DFT results

Within r²SCAN, yttrium trihydride (space group P63/mmc) is found to have a net moment of 0.00 μB/atom. Within r2SCAN+rVV10, RbPdTlAs2 (space group Cmcm) is found to have a net moment of 0.00 μB/atom.